First-principles data

[RPA@PBEsol] V3TiN4 in Pm-3m, no. 221 (remark: doubtful: it includes the strain energy of another functional's geometry): energy of mixing from TiN and VN in the Fm-3m structure = 3.929 meV/atom
[SCAN] TiVN2 in P4/mmm (remark: doubtful: a missing or small moment may come from starting with too little spin, or none): energy of mixing from TiN and VN in the Fm-3m structure = 4.679 meV/atom